First-principles data

compound & symmetry & system & functional & remark & result \\
\hline
MgF$_{2}$(110) surface & - & ligand transfer F* + AlCl3 → Cl* + AlFCl2, which hands Cl to a top Mg atom (originally bonded to 5 F), cell area 1.58 nm² & ωB97M-V//r²SCAN+rVV10 & not checked against measurements & energy of the most strongly bound state found (relative to the separated reactants) -2.69 eV \\
bixbyite indium oxide & - & complex of N at the O position and Zn at the In position (N$_\text{O}$–Zn$_\text{In}$), charge +2, spin 1, on the In site with 6 O at a mean 2.19 Å, about C1 symmetry, nucleus: Zn with 4 O at 1.98 to 2.10 Å and 1 N at 2.21 Å, part of the defect, 2.21 Å from the atom with the most spin & HSE06 & - & quadrupole coupling eQVzz/h of ⁶⁷Zn 39.9 MHz; field-gradient asymmetry η 0.40; net spin on the atom (in its Voronoi cell) 0.027 electrons; net s spin on the atom (in its PAW sphere) -0.001 electrons; net p spin on the atom (in its PAW sphere) 0.005 electrons; net d spin on the atom (in its PAW sphere) 0.018 electrons \\
ferroelectric orthorhombic hafnium oxide & - & complex of Sc at the Hf position and Sr at the Hf position (Sc$_\text{Hf}$–Sr$_\text{Hf}$), ground-state configuration in each charge state & DD-r²SCAN & the pair may not be bound; its two charges lie on unlike sites or axes; not checked against measurements & transition level above valence band (-1/-3) 1.96 eV; pressure coefficient of the transition level's height above the valence band (-1/-3) 9 meV/GPa; pressure coefficient of the transition level's depth below the conduction band (-1/-3) 2 meV/GPa \\
H interstitial near the amorphous HfO$_{2}$/amorphous In$_{2}$O$_{3}$ interface & - & within amorphous In$_{2}$O$_{3}$, 2.3 Å off interface 1, attached to 1 O in charge state q = +1, to 2 In in charge state q = -1 & r2SCAN & one site in one model; one charge is only metastable; includes a wider rearrangement of the stack; its depth differs with its charge; the same calculation in HSE06 missed its lab check & transition level above valence band of amorphous In2O3 (+1/-1) 2.61 eV \\
amorphous InGaO_x (In/Ga = 2/1) & - & O atom (bonded to 2 In and 1 Ga; to 3 In and 1 Ga without the defect; 2.72 Å from the defect) at an O vacancy (charge +2; the missing O was bonded to 4 In; nearest metals In at 2.2 Å, In at 2.4 Å, In at 2.6 Å, In at 2.7 Å and In at 3.5 Å) & r2SCAN & such values missed their lab check; a learned potential made the glass & quadrupole coupling C_Q of ¹⁷O -3.62 MHz; field-gradient asymmetry η 0.87 \\
Si$_{2}$H$_{6}$* dissociation to SiH$_{3}$SiH$_{2}$* + H* on O/Ru(10$\bar{1}$5) with 8.9 O atoms/nm² & - & A = 1.35 nm² & harmonic transition-state theory on r²SCAN+rVV10//rev-vdW-DF2 & the same calculation in rev-vdW-DF2 missed its lab check on clean surfaces' barriers; it may split as it lands; the search may have missed a lower arrangement of the layer; the barrier may be too low, as DFT didn't follow the whole path & log10 of the forward rate constant in s⁻¹ (200 °C) 12.2; log10 of the forward rate constant in s⁻¹ (300 °C) 12.4; log10 of the forward rate constant in s⁻¹ (400 °C) 12.6 \\
non-crystalline In–Ga–Zn oxide with [In]:[Ga]:[Zn] = 3:1:1 & - & O atom (bonded to 4 In; 3.51 Å from the defect) at an O vacancy holding one H (charge -1; as H on metal; the missing O was bonded to 4 In; nearest metals In at 2.2 Å, In at 2.3 Å, In at 2.5 Å, In at 2.6 Å and Ga at 3.5 Å) & HSE06 on r²SCAN geometries & such values missed their lab check; a learned potential made the glass; it may ionize in a larger cell; metals trap two of the electrons, and in HSE06 such forms are almost never as stable as charge +1 & quadrupole coupling C_Q of ¹⁷O 2.15 MHz \\
otherwise clean AlN(10-10) & - & reaction SiH4(g) + NH2* → NH(SiH3)* + H2(g) (exchange with a surface group; the two bonds swap partners) at a surface Al atom, a neighbouring N bears H, 1.23 nm² cell & RPBE//r²SCAN+rVV10 & not checked against measurements & adsorption energy before reaction (negative if bound) -0.05 eV \\
cubic rhodium & Fm$\bar{3}$m, cubic & Sn impurity on the (111) surface, substitutional Sn in the topmost Rh layer midway between close-packed steps (type B, triangular microfacet), Sn–Sn spacing 8.0 Å in the step direction, unreconstructed vicinal (332) with 12.3 Å terraces & PBEsol & - & height above the unrelaxed terrace 0.32 Å; shortest Sn-Rh distance 2.73 Å \\
C on O's site with added H near the interface of amorphous HfO2 on amorphous InGaZn4O7 & - & 0.2 Å into the amorphous HfO2 from interface 1 & HISS & one site in one model; one charge is only metastable; the glass itself may hold the carrier; the passivant doesn't stay bonded at the defect; includes a wider rearrangement of the stack; its depth differs with its charge; the same calculation in HSE06 missed its lab check & transition level above valence band of amorphous InGaZn4O7 (+1/-1) 3.61 eV \\
reaction Ni(tmeda)* → Ni(CH3N(CH3)CH2CHN(CH3)CH3)* + H* on Ni/Si-terminated NiSi(010) (axes b < a < c) & - & tmeda: tetramethylethylenediamine & r²SCAN+rVV10//rev-vdW-DF2 & this method puts whole depositions too far uphill & reaction energy (each species adsorbed separately) -0.65 eV \\
SiH2(NHtBu)2 adsorbed on Si(100)-(2×1), with one NH2 and one H on each dimer, and every NH2 on the same side of the row & - & not dissociated, surface concentration 0.42E14 cm-2 & r²SCAN+rVV10 & - & deformation energy of the surface 0.06 eV; deformation energy of the adsorbate 0.02 eV; interaction energy of the deformed adsorbate and surface -0.75 eV; nonlocal dispersion term of the adsorption energy -0.41 eV \\
polar orthorhombic (Pca21) HfO2 with Y on 6.25% of the cation sites and H on 3.12% of the anion sites & - & stress-free, one quasi-random Hf30Y2O62H2 cell & HSE06 & not checked against measurements & computed band gap (counting any defect levels) 5.98 eV \\
Mo_2/GaN(10$\bar{1}$0) (clean surface) & - & lowest-energy isomer identified, without surface reaction & rev-vdW-DF2 & the same calculation in r2SCAN+rVV10 missed its lab check; the intact adatom is only metastable & binding energy per atom against isolated adatoms (positive if bound) 1.12 eV; energy to detach one atom as an isolated adatom 2.23 eV \\
θ-Al2O3 & C2/m & Hf on Al's site next to Si on Al's site, charge -1, spin 1/2, on the Al site with 4 O at a mean 1.77 Å and the Al site with 6 O at a mean 1.93 Å, about Cs symmetry, nucleus: O with 2 Al at 1.76 to 1.78 Å and 1 Hf at 2.04 Å, 2.04 Å from the atom with the most spin, mean of 2 alike & DD-PBE0 on HSE06 geometries & - & isotropic ¹⁷O hyperfine coupling a -30.5 MHz; axial ¹⁷O hyperfine coupling b (A∥ = a + 2b) -7.73 MHz; quadrupole coupling eQVzz/h of ¹⁷O -1.80 MHz; net spin on the atom (in its Voronoi cell) 0.068 electrons \\
zinc-blende InP & F-43m & C on P's site next to Cd on In's site, charge -1, spin 1/2, about C3v symmetry, nucleus: C with 3 In at 2.23 Å, part of the defect and with the most spin & HSE06 & - & isotropic ¹³C hyperfine coupling a 74.6 MHz; axial ¹³C hyperfine coupling b (A∥ = a + 2b) 52.7 MHz; net spin on the atom (in its Voronoi cell) 0.696 electrons; net s spin on the atom (in its PAW sphere) 0.022 electrons; net p spin on the atom (in its PAW sphere) 0.313 electrons \\
unpassivated Al(111) surface & - & reaction SiHMe3 → SiMe3* + H* (dissociative adsorption), surface supercell of 1.10 nm² & rev-vdW-DF2//r²SCAN+rVV10 & r2SCAN+rVV10 missed its lab check on barriers & activation barrier (from the adsorbed state) 0.77 eV; transition-state energy (relative to the separated reactants) 0.37 eV; reverse barrier 0.34 eV; overall barrier (largest rise from any state to a later one) 0.77 eV \\
amorphous Al2O3 on amorphous InGa3Zn2O8 & - & In atom (bonded to 6 O at 2.06 to 2.41 Å; 2.3 Å from the defect's centre; 5.4 Å into the amorphous InGa3Zn2O8 from the other interface) at an O vacancy (charge 0; 6.5 Å into the amorphous InGa3Zn2O8 from the interface) in a stack & HSE06 ΔSCF & atoms' shifts narrowly missed their lab check; one small model of the interface & core-level In 3d binding-energy shift (relative to the mean line inside the amorphous InGa3Zn2O8 without the defect) 0.19 eV \\
elementary reaction SiH$_{2}$Cl$_{2}$* → SiH$_{2}$Cl* + Cl* on Si-terminated WSi$_{2}$(112) (tetragonal phase) at a preadsorbed Si coverage of 14.5 nm⁻² & - & A = 1.24 nm² & harmonic transition-state theory on r²SCAN+rVV10//rev-vdW-DF2 & the same calculation in rev-vdW-DF2 missed its lab check on clean surfaces' barriers; the surface itself rearranges; the layer rearranges into a lower form than its reference; an adsorbed state may be short-lived; the search may have missed a lower arrangement of the layer & log10 of the forward rate constant in s⁻¹ (200 °C) 5.9; log10 of the forward rate constant in s⁻¹ (300 °C) 6.9; log10 of the forward rate constant in s⁻¹ (400 °C) 7.7 \\
single interstitial Rh atom in a-HfAl$_{2}$O$_{5}$ & - & q = +1, average of the lowest-energy sites of the cells & r2SCAN & a learned potential made the glass & Bader charge of Rh 0.49 e; net spin moment 0.0 μB \\
wurtzite Al$_{0.67}$Sc$_{0.33}$N with Si on 4.17% of the cation sites and C on 4.17% of the anion sites & - & fully relaxed, one Al$_{30}$Sc$_{16}$Si$_{2}$C$_{2}$N$_{46}$ SQS, lowest unconstrained polarization switching pathway found for 48 f.u. & PBEsol & not checked against measurements & switching barrier 61.9 meV per formula unit \\
GeO$_{2}$ (amorphous) & - & reaction Ge-O + NH3 → Ge-NH2 + H-O of one molecule with one Ge-O bond, one representative site, d(Ge–O) = 1.77 Å, ∠Ge–O–Ge = 113°, attacked Ge bound to 4 O, leaving O to 2 Ge & PBE0-D3(BJ) on r²SCAN+rVV10 geometries & the same calculation in r2SCAN+rVV10 missed its lab check on reaction energies; a learned potential made the glass; other bonds change too; the attacked bond doesn't fully break & reaction energy (from the free gas and the empty glass, negative if favourable) 0.53 eV \\
Al(C2H5)(hfac) adsorbed on Al/Cu-terminated θ-CuAl2(101) & - & hfac: hexafluoroacetylacetonate & optB88-vdW//rev-vdW-DF2 & the same calculation in rev-vdW-DF2 missed its lab check & formation energy (against Al(s), CH4(g), H2O(g), HF(g) and H2(g)) 6.83 eV \\
heavily doped SiGe (F-43m) with 3.12% substitution of Si by Zn ([Zn] = 7.3×10²⁰ cm⁻³) & - & neutral dopants arranged periodically in an ordered alloy, fixed undoped r2SCAN cell, without spin-orbit interaction & HSE06 on r²SCAN geometries & this method missed its lab check & computed change in the band gap on doping (between the host-like band edges) -0.233 eV \\